Formula; Symmetry; Functional; Result
trigonal K2SnF6 (potassium hexafluorostannate); P-3m1; r2SCAN; "2p-projected electron count per F site in the occupied bands 5.7; centroid of the occupied F 2p PDOS (E_VBM = 0) -0.99 eV"
orthorhombic CePaTe4; Imm2; r²SCAN+rVV10; "5s-projected electron count per Te site in the occupied bands 1.7; normalized first moment of the occupied Te 5s projected density of states about E_F -11.38 eV; 5p-projected electron count per Te site in the occupied bands 4.2; normalized first moment of the occupied Te 5p projected density of states about E_F -3.05 eV"
cubic RuPd7; Fm-3m; r2SCAN; "4d-projected electron count per Ru site in the occupied bands 6.9; normalized first moment of the occupied Ru 4d projected density of states about E_F -2.88 eV; 4d-projected electron count per Pd site in the occupied bands 9.3; normalized first moment of the occupied Pd 4d projected density of states about E_F -2.66 eV"
ZrSnSe3; C2/m; r²SCAN+rVV10; "4d-projected electron count per Zr site in the occupied bands 2.7; 5s-projected electron count per Sn site in the occupied bands 1.8; centroid of the occupied Sn 5s PDOS (E_VBM = 0) -5.59 eV; 5p-projected electron count per Sn site in the occupied bands 1.8; 4p-projected electron count per Se site in the occupied bands 4.5; centroid of the occupied Se 4p PDOS (E_VBM = 0) -2.52 eV"